Simulation summary

Q: What does RPBE give for an Al2Mo(010) slab [Cmcm]?
A: The ΔE_O (RPBE) is -0.30 eV, the ΔE_C (RPBE) is 1.81 eV and the RPBE adsorption energy of C relative to that of O is 2.11 eV.

Q: What does RPBE give for the (0001) surface of Ta3MnFe8 [R3m]?
A: The ΔE_O (RPBE) is -1.58 eV, the ΔE_C (RPBE) is 1.67 eV and the RPBE adsorption energy of C relative to that of O is 3.25 eV.

Task: estimate the RPBE result for a CaSrSi(001) slab [Pnma].
Answer: ΔE_O (RPBE) -1.27 eV

Task: estimate the RPBE result for a Ni6Gd3Si2(110) slab [Im-3m].
Answer: ΔE_O (RPBE) -2.921 eV